According to r²SCAN, monoclinic Hf$_3$Zr$_2$Pt$_2$ (C2/m) has a mean Bader basin volume V$_{Bader}$ of Hf of 18.5 Å³, a mean Bader basin volume V$_{Bader}$ of Zr of 18.1 Å³ and a mean Bader basin volume V$_{Bader}$ of Pt of 27.6 Å³.

At the r²SCAN level, orthorhombic ScNiCu (Cmcm) shows a mean Bader basin volume V$_{Bader}$ of Sc of 11.0 Å³, a mean Bader basin volume V$_{Bader}$ of Ni of 17.4 Å³ and a mean Bader basin volume V$_{Bader}$ of Cu of 15.2 Å³.

At the r²SCAN level, orthorhombic PaU$_2$O$_8$ (Pmma) shows a mean Bader basin volume V$_{Bader}$ of Pa of 15.3 Å³, a mean Bader basin volume V$_{Bader}$ of U of 14.9 Å³ and a mean Bader basin volume V$_{Bader}$ of O of 15.6 Å³.

At the r²SCAN level, tetragonal Cu$_4$NiS$_4$ (I$\bar{4}$2m) shows a mean Bader basin volume V$_{Bader}$ of Cu of 12.6 Å³, a mean Bader basin volume V$_{Bader}$ of Ni of 10.8 Å³ and a mean Bader basin volume V$_{Bader}$ of S of 21.3 Å³.

At the r²SCAN+rVV10 level, trigonal Cs$_3$Rb$_2$NaAs$_2$ (P3m1) shows a mean Bader basin volume V$_{Bader}$ of Cs of 43.3 Å³, a mean Bader basin volume V$_{Bader}$ of Rb of 34.1 Å³, a mean Bader basin volume V$_{Bader}$ of Na of 15.9 Å³ and a mean Bader basin volume V$_{Bader}$ of As of 61.5 Å³.

At the r²SCAN level, orthorhombic pentasodium aluminate (Pmmn) shows a mean Bader basin volume V$_{Bader}$ of Na of 9.1 Å³, a mean Bader basin volume V$_{Bader}$ of Al of 3.7 Å³ and a mean Bader basin volume V$_{Bader}$ of O of 21.5 Å³.

According to r²SCAN, orthorhombic ruthenium metal (Fmm2) has a mean Bader basin volume V$_{Bader}$ of Ru of 13.7 Å³.

According to r²SCAN, fcc thallium metal has a mean Bader basin volume V$_{Bader}$ of Tl of 29.8 Å³.

At the r²SCAN level, LaY2Ga6 (P6/mmm) shows a mean Bader basin volume V$_{Bader}$ of La of 22.9 Å³, a mean Bader basin volume V$_{Bader}$ of Y of 17.6 Å³ and a mean Bader basin volume V$_{Bader}$ of Ga of 23.2 Å³.

At the r²SCAN+rVV10 level, Na3Pu2HfSe6 (C2/m) shows a mean Bader basin volume V$_{Bader}$ of Na of 9.5 Å³, a mean Bader basin volume V$_{Bader}$ of Pu of 21.9 Å³, a mean Bader basin volume V$_{Bader}$ of Hf of 13.9 Å³ and a mean Bader basin volume V$_{Bader}$ of Se of 35.7 Å³.

According to r²SCAN+rVV10, orthorhombic Cs$_2$LiScBi$_2$ (Ibam) has a mean Bader basin volume V$_{Bader}$ of Cs of 42.8 Å³, a mean Bader basin volume V$_{Bader}$ of Li of 4.6 Å³, a mean Bader basin volume V$_{Bader}$ of Sc of 14.6 Å³ and a mean Bader basin volume V$_{Bader}$ of Bi of 61.8 Å³.

According to r²SCAN+rVV10, Sr2NpS4 (Pbam) has a mean Bader basin volume V$_{Bader}$ of Sr of 19.0 Å³, a mean Bader basin volume V$_{Bader}$ of Np of 19.4 Å³ and a mean Bader basin volume V$_{Bader}$ of S of 31.8 Å³.

According to r²SCAN+rVV10, C16H12BrNO5S (P-1) has a mean Bader basin volume V$_{Bader}$ of C of 10.0 Å³, a mean Bader basin volume V$_{Bader}$ of H of 6.3 Å³, a mean Bader basin volume V$_{Bader}$ of O of 17.0 Å³, a mean Bader basin volume V$_{Bader}$ of N of 11.5 Å³, a mean Bader basin volume V$_{Bader}$ of S of 5.7 Å³ and a mean Bader basin volume V$_{Bader}$ of Br of 34.7 Å³.

At the r²SCAN level, monoclinic ZnIn$_6$Bi (C2/m) shows a mean Bader basin volume V$_{Bader}$ of Zn of 19.6 Å³, a mean Bader basin volume V$_{Bader}$ of In of 26.1 Å³ and a mean Bader basin volume V$_{Bader}$ of Bi of 33.1 Å³.

According to r²SCAN, tetragonal NbRh$_4$Al$_5$ (P4/mmm) has a mean Bader basin volume V$_{Bader}$ of Nb of 18.7 Å³, a mean Bader basin volume V$_{Bader}$ of Rh of 21.9 Å³ and a mean Bader basin volume V$_{Bader}$ of Al of 6.6 Å³.

According to r²SCAN, monoclinic Ca6Ag2AuN (P21/c) has a mean Bader basin volume V$_{Bader}$ of Ca of 16.4 Å³, a mean Bader basin volume V$_{Bader}$ of Ag of 50.6 Å³, a mean Bader basin volume V$_{Bader}$ of Au of 44.9 Å³ and a mean Bader basin volume V$_{Bader}$ of N of 22.6 Å³.

According to r²SCAN, orthorhombic Sc$_6$MgCu$_5$ (Cmmm) has a mean Bader basin volume V$_{Bader}$ of Sc of 12.4 Å³, a mean Bader basin volume V$_{Bader}$ of Mg of 8.8 Å³ and a mean Bader basin volume V$_{Bader}$ of Cu of 26.1 Å³.

According to r²SCAN, Ni9Pt2Sb (P4/mmm) has a mean Bader basin volume V$_{Bader}$ of Ni of 10.6 Å³, a mean Bader basin volume V$_{Bader}$ of Pt of 16.8 Å³ and a mean Bader basin volume V$_{Bader}$ of Sb of 16.1 Å³.

At the r²SCAN+rVV10 level, rhombohedral Ba$_2$SeS (R3m) shows a mean Bader basin volume V$_{Bader}$ of Ba of 28.6 Å³, a mean Bader basin volume V$_{Bader}$ of Se of 42.3 Å³ and a mean Bader basin volume V$_{Bader}$ of S of 37.4 Å³.

According to r²SCAN+U+rVV10, monoclinic Rb$_3$Mn$_2$Cl$_9$ (C2/c) has a mean Bader basin volume V$_{Bader}$ of Rb of 27.2 Å³, a mean Bader basin volume V$_{Bader}$ of Mn of 9.6 Å³ and a mean Bader basin volume V$_{Bader}$ of Cl of 29.6 Å³.

According to r²SCAN, orthorhombic GdBiF$_6$ (Amm2) has a mean Bader basin volume V$_{Bader}$ of Gd of 13.7 Å³, a mean Bader basin volume V$_{Bader}$ of Bi of 15.3 Å³ and a mean Bader basin volume V$_{Bader}$ of F of 12.5 Å³.

At the r²SCAN+rVV10 level, triclinic C$_{32}$H$_{30}$N$_4$O$_{10}$ (P$\bar{1}$) shows a mean Bader basin volume V$_{Bader}$ of C of 9.3 Å³, a mean Bader basin volume V$_{Bader}$ of H of 5.2 Å³, a mean Bader basin volume V$_{Bader}$ of O of 17.3 Å³ and a mean Bader basin volume V$_{Bader}$ of N of 14.4 Å³.

According to r²SCAN+rVV10, orthorhombic ZrGeSe3S (Cmc21) has a mean Bader basin volume V$_{Bader}$ of Zr of 13.0 Å³, a mean Bader basin volume V$_{Bader}$ of Ge of 17.7 Å³, a mean Bader basin volume V$_{Bader}$ of Se of 29.2 Å³ and a mean Bader basin volume V$_{Bader}$ of S of 25.8 Å³.

At the r²SCAN level, Ca2InSi2 (Cmmm) shows a mean Bader basin volume V$_{Bader}$ of Ca of 14.8 Å³, a mean Bader basin volume V$_{Bader}$ of In of 38.1 Å³ and a mean Bader basin volume V$_{Bader}$ of Si of 26.2 Å³.